Calculated properties

formula & symmetry & system & functional & remark & result \\
\hline
RhIr$_{2}$V & P4/mmm & +2% (110) biaxial strain & BEEF-vdW & - & V/N 14.5 A^3/atom \\
Ag5Pd & P-62m & - & DFT-PBEsol & - & formation enthalpy -0.03 eV atom⁻¹ \\
SnMgPb$_{2}$Te$_{4}$ & P4mm & - & TPSS & doubtful: it includes the strain energy of another functional's geometry & formation enthalpy -0.48 eV atom⁻¹ \\
Ba5Ta4O15 & P-3m1 & -0.8% uniaxial strain along [1-100] & hybrid DFT (HSE06) & - & calculated direct gap E$_{g}$,dir 4.696 eV; elastic strain energy 0.587 meV atom⁻¹; uniaxial stress σ (positive in tension) -1.646 GPa \\